Simulation summary

Within PBEsol at r2SCAN's lattice, Ga on Hf's site next to interstitial H in HfZrO4 in Pc (polar orthorhombic phase, Hf and Zr in alternate (001) planes, charge -2, C1 symmetry) (remark: the structure may be metastable in r2SCAN) is found to have a bond length r(H–Zr) in the defect centre of 1.973 Å.
A H_i-Cl_O pair in monoclinic ZrO2 in P2_1/c, #14 (charge state 0, 3-fold coordinated O site, C1 symmetry) was studied in RPBE at r2SCAN's lattice, where its minimum H-Zr bond distance at the defect in the 72-site cell with one k-point equals 1.956 Å.